First-principles data

At the DFT-PBEsol level, PbHfO3 in #38 (+2.4% (100) biaxial strain, out-of-plane dimension fixed) shows an electron effective mass of 0.36 electron masses.

According to DFT-r2SCAN, Co3Ni2Si10 in #12 (strained +2.25% in shear between [100] and [010]) has a density of states within about 0.4 eV of the Fermi level of 0.195 states/eV per atom, an energy relative to the unstrained cell of 1.137 meV/atom and a shear stress of 1.253 GPa.